{"formula": "Ti3In", "sg": "Pm-3n", "xc": "r2SCAN meta-GGA", "a [Å]": 5.234}